r2SCAN+rVV10 predicts that a substrate-free Hf0.5Zr0.5O2 film with a thickness of 5 cation layers, cut parallel to the (111) plane of the polar Pca21 crystal (P ∥ c, alternating Hf/Zr planes, ε_biaxial = +1.5%, clean) (remark: not checked against measurements) has a mean bond length of O bound to 2 cations (at the polarization's negative face) of 2.00 Å, a mean Bader charge of O bound to 2 cations (at the polarization's negative face) of -1.26 e, a mean bond length of O bound to 3 cations (at the polarization's negative face) of 2.17 Å, a mean Bader charge of O bound to 3 cations (at the polarization's negative face) of -1.34 e, a mean bond length of O bound to 4 cations (at the polarization's negative face) of 2.21 Å and a mean Bader charge of O bound to 4 cations (at the polarization's negative face) of -1.33 e.

r2SCAN+rVV10 predicts that a free-standing (100) slab of antipolar orthorhombic (Pbca) HfO2 with 6 cation layers (orientation given for a 10.0 × 5.2 × 5.0 Å bulk cell, each surface carrying 1 adsorbed H2O per 26 Å²) (remark: not checked against measurements) has a mean bond length of O bound to 2 cations (at the surface) of 1.97 Å, a mean Bader charge of O bound to 2 cations (at the surface) of -1.23 e, a mean bond length of O bound to 4 cations (at the surface) of 2.19 Å, a mean Bader charge of O bound to 4 cations (at the surface) of -1.36 e, a mean bond length of OH bound to 1 cation (at the surface) of 2.03 Å and a mean Bader charge of OH bound to 1 cation (at the surface) of -0.66 e.

r2SCAN+rVV10 gives a free-standing (100) film of 4 cation layers cut from antipolar orthorhombic (Pbca) ZrO2 (indexed on a 10.1 × 5.3 × 5.1 Å cell, bare) (remark: not checked against measurements) a mean bond length of O bound to 2 cations (at the surface) of 1.99 Å, a mean Bader charge of O bound to 2 cations (at the surface) of -1.23 e, a mean bond length of O bound to 4 cations (at the surface) of 2.23 Å and a mean Bader charge of O bound to 4 cations (at the surface) of -1.37 e.

r2SCAN+rVV10 predicts that a free-standing slab model of the anatase (I41/amd) TiO2 (100) surface containing 8 cation layers (-2% equibiaxial strain, adsorbate-free) (remark: not checked against measurements) has a mean bond length of O bound to 2 cations (at the surface) of 1.82 Å, a mean Bader charge of O bound to 2 cations (at the surface) of -1.02 e, a mean bond length of O bound to 3 cations (at the surface) of 1.98 Å and a mean Bader charge of O bound to 3 cations (at the surface) of -1.24 e.